| Formula | Symmetry | Method | Energy at which direct absorption first reaches 1 per micrometre [eV] | Computed absorption threshold measured from the band-gap energy [eV] | Energy at which direct absorption first reaches 10 per micrometre [eV] | Direct absorption coefficient at 589 nm [per μm] | Ideal PCE at 0.5 μm absorber thickness (direct transitions only) [%] |
|---|---|---|---|---|---|---|---|
| La2O10Ti3Zn | I-4m2 | r2SCAN shifted to the HSE06 gap | 4.07 | 0.40 | 4.73 | 0.00 | 0.1 |